{"compound": "gaseous Te(iPr)2", "system": "name: diisopropyltellurium", "method": "binary-encounter-Bethe (BEB) theory on Hartree-Fock orbitals with an ωB97M-V threshold", "remark": "not checked against measurements", "peak total electron-impact ionization cross section [Å²]": 21.6, "electron energy at the peak of the ionization cross section [eV]": 68}
{"compound": "non-crystalline HfO2 with an areal fluorine density of 6.7 atoms nm⁻²", "system": "reaction aniline → NHPh* + H* (by N-H scission), 1.19 nm² cell", "method": "optB88-vdW//r2SCAN+rVV10", "remark": "not checked against measurements; one patch of a glass that a learned potential made; the slab has a lower form", "reaction energy (from the separated reactants to the adsorbed products) [eV]": -0.36}
{"compound": "the reaction SiCl3OCH(CH2N(CH3)2)(CH3)* → SiCl2OCH(CH2N(CH3)2)(CH3)* + Cl* on Ni/Si-terminated NiSi(111)", "method": "rev-vdW-DF2", "remark": "this method missed its lab check; it probably has a faster way to split", "activation barrier from the adsorbed reactant [eV]": 0.96, "energy of the transition state relative to the gas-phase reactant [eV]": -0.53}
{"compound": "Ge dangling bond (backed by two Si and one Ge) with added H near the interface of SiO2 on relaxed Si0.25Ge0.75(001)", "system": "1.4 Å into the Si0.25Ge0.75 from interface 1", "method": "DFT (r2SCAN)", "remark": "one site in one model; a lower structure may be missing; the same calculation in HSE06 missed its lab check", "binding energy (positive if bound) relative to a free H atom (charge 0 before and after) [eV]": 3.10, "binding energy (positive if bound) relative to a free H atom (Fermi level at the VBM of Si0.25Ge0.75) [eV]": 3.10, "binding energy (positive if bound) relative to a free H atom (Fermi level at mid-gap of Si0.25Ge0.75) [eV]": 3.10, "binding energy (positive if bound) relative to a free H atom (Fermi level at the CBM of Si0.25Ge0.75) [eV]": 2.91}
{"compound": "reaction Ru(tmm)(CO)3* → Ru(CH2C(CH)CH2)(CO)3* + H* on Ru(10-11)", "system": "tmm: trimethylenemethane", "method": "rev-vdW-DF2", "C-H distance in the transition state (breaking bond) [Å]": 1.67, "magnitude of the transition state's imaginary frequency (rigid slab) [cm-1]": 896, "net Bader charge on the adsorbate in the transition state [e]": -1.43, "zero-point correction to the forward barrier [eV]": -0.18}
{"compound": "InGaZnO4 in the amorphous phase", "system": "O atom (bonded to 1 In and 3 Zn at 1.96 to 2.17 Å), defect-free, quenched sample 6", "method": "r2SCAN with semicore states", "remark": "such values missed their lab check; a learned potential made the glass", "quadrupole coupling C_Q of ¹⁷O [MHz]": -1.27}
{"compound": "fluorinated wurtzite ZnO(10-10), with 11.9 F per nm²", "system": "ligand transfer F* + Ga(CH3)3 → CH3* + GaF(CH3)2, which hands CH3 to a top Zn atom (originally bonded to 4 F and 1 O), 1.34 nm² cell", "method": "r2SCAN+rVV10", "remark": "the surface is metastable, as it has a lower form", "length of the new C-Zn bond in the product [Å]": 1.95}
{"compound": "bare RuAl (110) substrate", "system": "C atom (in C8H10O2Ru; bonded to 2 H, C and Ru; one of 2 alike) of reacted tricarbonyl(2,3-dimethylbutadiene)ruthenium (split into C8H10O2Ru (on Al and Ru) and CO (on Ru)), coverage 1.00 per nm²", "method": "r2SCAN on r2SCAN+rVV10 geometries", "remark": "other products may be lower; a charge-transfer final state, so the main line may lie higher", "Bader charge of C (with the core hole, counting its charge) [e]": -1.21, "adsorbate's gain of Bader electrons with the core hole (which overstates the charge transfer)": 0.89}
{"compound": "wurtzite GaN with B on 16.7% of the cation sites", "system": "(0001) film at +2% biaxial strain, one quasi-random Ga40B8N48 cell, single domain", "method": "DFT-PBEsol", "remark": "the same calculation in r2SCAN+rVV10 missed its lab check", "piezoelectric constant d33,f of a clamped film (along its normal) [pm/V]": 2.50}
{"compound": "free pair of neutral copper and barium atoms", "system": "lowest electronic state found, relative to the separate atoms", "method": "scalar-relativistic MP2", "remark": "not checked against measurements; less sure, as one determinant describes the pair poorly", "interaction energy (1.2 Å apart) [eV]": 64.62, "interaction energy (1.3 Å apart) [eV]": 41.89, "interaction energy (1.4 Å apart) [eV]": 27.09, "interaction energy (1.5 Å apart) [eV]": 17.49, "interaction energy (1.6 Å apart) [eV]": 11.26, "interaction energy (1.8 Å apart) [eV]": 4.334}
{"compound": "gas-phase reaction Zn(NEt2)2 → Zn(NEt2) + NEt2", "method": "a collision-limit estimate on ωB97M(2)//PBE0-D3(BJ)", "remark": "not checked against measurements", "log10 of an upper bound on the high-pressure rate constant in s⁻¹ (200 °C)": -14.2, "log10 of an upper bound on the high-pressure rate constant in s⁻¹ (300 °C)": -8.1, "log10 of an upper bound on the high-pressure rate constant in s⁻¹ (400 °C)": -3.8}
{"compound": "splitting of chemisorbed (CH3)3CNH2 into adsorbed (CH3)3CNH and a hydrogen adatom on Si-terminated Mo5Si3(110)", "method": "RPBE//rev-vdW-DF2", "remark": "not checked against measurements", "reaction energy (each species adsorbed separately) [eV]": -0.62}